Simulation summary

1. Ta2Ge (space group Pnma), (210) surface: the study of adsorption in HSE06+D4 (starting from r2SCAN's structures) adsorption energy of oxygen from HSE06 with the D4 dispersion correction -2.54 eV
2. (010) MgBe2Se3 surface (space group Cc, No. 9): the study of adsorption in HSE06+D4 (starting from r2SCAN+rVV10's structures) adsorption energy of oxygen from HSE06 with the D4 dispersion correction 1.20 eV, adsorption energy of sulfur from HSE06 with the D4 dispersion correction 0.33 eV, difference in adsorption energies ΔE_ads(O) − ΔE_ads(S) from D4-corrected HSE06 0.872 eV
3. (10-14) Y2SiTe surface (space group R-3m, No. 166): the study of adsorption in HSE06+D4 (starting from r2SCAN+rVV10's structures) (remark: at this coverage) adsorption energy of oxygen from HSE06 with the D4 dispersion correction -1.33 eV, difference in adsorption energies ΔE_ads(O) − ΔE_ads(S) from D4-corrected HSE06 0.782 eV
4. (001) Nb5W3 surface (space group P4/mmm, No. 123): the study of adsorption in HSE06+D4 (starting from r2SCAN's structures) (remark: on one of two sides that nearly tie) adsorption energy of oxygen from HSE06 with the D4 dispersion correction -2.25 eV, adsorption energy of nitrogen from HSE06 with the D4 dispersion correction -3.31 eV, difference in adsorption energies ΔE_ads(N) − ΔE_ads(O) from D4-corrected HSE06 -1.06 eV
5. (11-2) TaV5C4 surface (space group C2/m, No. 12): the study of adsorption in HSE06+D4 (starting from r2SCAN's structures) adsorption energy of oxygen from HSE06 with the D4 dispersion correction -2.55 eV
6. (001) BaCu2Te2 surface (space group Pnma, No. 62): the study of adsorption in HSE06+D4 (starting from r2SCAN+rVV10's structures) (remark: at this coverage) adsorption energy of oxygen from HSE06 with the D4 dispersion correction 1.34 eV, adsorption energy of sulfur from HSE06 with the D4 dispersion correction 0.26 eV, difference in adsorption energies ΔE_ads(O) − ΔE_ads(S) from D4-corrected HSE06 1.071 eV
7. (11-21) LaNi2Rh3 surface (space group P6/mmm, No. 191): the study of adsorption in HSE06+D4 (starting from r2SCAN's structures) adsorption energy of oxygen from HSE06 with the D4 dispersion correction -0.74 eV, adsorption energy of nitrogen from HSE06 with the D4 dispersion correction -0.98 eV, difference in adsorption energies ΔE_ads(N) − ΔE_ads(O) from D4-corrected HSE06 -0.24 eV
8. (101) Ce2Ni2Rh4B surface (space group I4/mmm, No. 139): the study of adsorption in HSE06+D4 (starting from r2SCAN's structures) adsorption energy of oxygen from HSE06 with the D4 dispersion correction -0.85 eV, adsorption energy of nitrogen from HSE06 with the D4 dispersion correction -0.09 eV, difference in adsorption energies ΔE_ads(N) − ΔE_ads(O) from D4-corrected HSE06 0.76 eV
9. (001) ScTa4C4 surface (space group I4/m, No. 87): the study of adsorption in HSE06+D4 (starting from r2SCAN's structures) adsorption energy of oxygen from HSE06 with the D4 dispersion correction -2.03 eV
10. W2FeB2 (space group Immm), (112) surface: the study of adsorption in HSE06+D4 (starting from r2SCAN's structures) adsorption energy of oxygen from HSE06 with the D4 dispersion correction -1.32 eV
11. (110) zinc-blende GaSb surface: the study of adsorption in HSE06+D4 (starting from r2SCAN+rVV10's structures) adsorption energy of oxygen from HSE06 with the D4 dispersion correction 1.03 eV, adsorption energy of sulfur from HSE06 with the D4 dispersion correction -0.32 eV, difference in adsorption energies ΔE_ads(O) − ΔE_ads(S) from D4-corrected HSE06 1.356 eV
12. (20-1) Cu2TiSe3 surface (space group C2/m, No. 12): the study of adsorption in HSE06+D4 (starting from r2SCAN+rVV10's structures) adsorption energy of oxygen from HSE06 with the D4 dispersion correction 1.03 eV, adsorption energy of sulfur from HSE06 with the D4 dispersion correction 0.71 eV, difference in adsorption energies ΔE_ads(O) − ΔE_ads(S) from D4-corrected HSE06 0.317 eV
13. (10-12) SrAgP surface (space group P63/mmc, No. 194): the study of adsorption in HSE06+D4 (starting from r2SCAN's structures) adsorption energy of oxygen from HSE06 with the D4 dispersion correction -0.31 eV, adsorption energy of sulfur from HSE06 with the D4 dispersion correction -1.28 eV, difference in adsorption energies ΔE_ads(O) − ΔE_ads(S) from D4-corrected HSE06 0.97 eV
14. (011) BaAl2Te2Se2 surface (space group Cccm, No. 66): the study of adsorption in HSE06+D4 (starting from r2SCAN+rVV10's structures) adsorption energy of oxygen from HSE06 with the D4 dispersion correction 0.64 eV, adsorption energy of sulfur from HSE06 with the D4 dispersion correction -0.21 eV, difference in adsorption energies ΔE_ads(O) − ΔE_ads(S) from D4-corrected HSE06 0.849 eV
15. (-121) ScTi9N9 surface (space group P-1, No. 2): the study of adsorption in HSE06+D4 (starting from r2SCAN's structures) adsorption energy of oxygen from HSE06 with the D4 dispersion correction -2.70 eV
16. (211) YWB4 surface (space group Pbam, No. 55): the study of adsorption in HSE06+D4 (starting from r2SCAN's structures) adsorption energy of oxygen from HSE06 with the D4 dispersion correction -2.38 eV, adsorption energy of sulfur from HSE06 with the D4 dispersion correction -3.01 eV, difference in adsorption energies ΔE_ads(O) − ΔE_ads(S) from D4-corrected HSE06 0.632 eV